First-principles data

With PBE, we obtain for Gd6C3Cl5 (space group C2/m) a calculated band gap of 0.0 eV. With HSE06, we obtain for NaMnS2 (space group I-42d) a calculated direct gap Eg^dir of 1.30 eV. With r²SCAN+rVV10, we obtain for NpOs2 (space group Fm-3m) a ΔEf of 0.8 eV per atom. With HSEsol, we obtain for ordered KTe0.5S1.5 (space group Cc) a total magnetic moment per atom of 0.0 Bohr magnetons per atom. Calculations on TlTaCl6 (space group C2/c) with PBE yield a calculated density of 3.68 g/cm^3, a signed distance to the hull of all other phases (positive above) of -41 meV atom⁻¹ and an E_coh of 3.70 eV per atom. Calculations on silver monobromide (AgBr) (space group P6_3/mmc) with HSE06 yield a calculated band gap of 2.5 eV. When AgBr (Fm-3m) is measured, the band gap is 2.8 eV (probably optical gap). Calculations on Na3Ni10O20 (space group P2/m) with r²SCAN+rVV10 (remark: the magnetic order is undecided) yield a maximum on-site magnetic moment of 0.80 μB, a net magnetization of 0.00 T and an energy by which FM order is favored over the best competing order of -1 meV per magnetic atom. Calculations on LiMoF4 (space group P2_1/c) with r²SCAN+U yield a largest altermagnetic band splitting of 0.07 eV, an average AM spin splitting of 0.017 eV and a stabilization energy of the best altermagnetic state over the best non-altermagnetic state of 0.1 meV per magnetic atom.